Simulation summary

Within r2SCAN, P on Hf's site in monoclinic HfO2 (P21/c) (net spin 0 μB at charge +1 and 1 μB at charge 0, in a metastable form at charge 0) (remark: one charge is never the lowest (negative U); such values missed their lab check) is found to have a relaxation energy in charge state +1, from the equilibrium geometry of charge state 0 of 1.17 eV, a Huang–Rhys factor S for relaxation in charge state +1 from the geometry of charge state 0 of 37, an effective mode energy in charge state +1, one-dimensional +1/0 configuration coordinate of 26 meV and an effective mode energy in charge state 0, one-dimensional +1/0 configuration coordinate of 23 meV.
Within DD-r²SCAN, the Ag_Si defect in beta-Si3N4 (net spin moment: 4 μB for charge +1, 3 μB for charge 0) (remark: the spin is unsure; such values missed their lab check) is found to have a relaxation energy in charge state +1, from the equilibrium geometry of charge state 0 of 0.59 eV, a Huang–Rhys factor S for relaxation in charge state +1 from the geometry of charge state 0 of 11, an effective mode energy in charge state +1, one-dimensional +1/0 configuration coordinate of 40 meV, a relaxation energy in charge state 0, from the equilibrium geometry of charge state +1 of 0.64 eV, a Huang–Rhys factor S for relaxation in charge state 0 from the geometry of charge state +1 of 12 and an effective mode energy in charge state 0, one-dimensional +1/0 configuration coordinate of 44 meV.
Within HISS, the C_i defect in alpha-quartz SiO2 (net spin moment: 1 μB for charge +1, 0 μB for charge 0) (remark: one charge is never the lowest (negative U); the same atoms are lower as another defect; such values missed their lab check) is found to have a relaxation energy in charge state +1, from the equilibrium geometry of charge state 0 of 1.27 eV, a Huang–Rhys factor S for relaxation in charge state +1 from the geometry of charge state 0 of 20, an effective mode energy in charge state +1, one-dimensional +1/0 configuration coordinate of 53 meV, a relaxation energy in charge state 0, from the equilibrium geometry of charge state +1 of 1.40 eV, a Huang–Rhys factor S for relaxation in charge state 0 from the geometry of charge state +1 of 20 and an effective mode energy in charge state 0, one-dimensional +1/0 configuration coordinate of 60 meV.